{"formula": "Mn5Co6As", "sg": "Immm", "xc": "r2SCAN", "d ln M/d ln V": 0.22, "modulus of hydrostatic compression [GPa]": 204}